Calculated properties

PET-OMat-S (machine-learned potential) run on monoclinic KMgCuSe2 (space group P2/c), at 6 GPa finished: mean atomic volume = 22 Å³/atom
MS-B86bl run on trigonal SnZr3CGe3 (space group P3m1) finished: mean atomic volume = 21 Å³/atom
AM05 run on rhombohedral TiGe3C4 (space group R3m) finished: mean atomic volume = 12 Å³/atom
EAM (force field) run on tetragonal MgTi2Pt3 (space group P4/mmm) (remark: doubtful: it relaxed to a cell whose proportions differ from the given one's by over 8%) finished: mean atomic volume = 17 Å³/atom
r2SCAN run on hexagonal TaPtSi (space group P63mc) finished: mean atomic volume = 15 Å³/atom
PBEsol run on orthorhombic Ta3Rh5 (space group Cmmm), +1.6% equibiaxial strain in (001) finished: mean atomic volume = 15 Å³/atom
r2SCAN run on hexagonal TiCoGe (space group P-62m) (remark: doubtful) finished: mean atomic volume = 14 Å³/atom
rMS-RPBEl run on tetragonal ScInBiO2 (space group I4mm) finished: mean atomic volume = 19 Å³/atom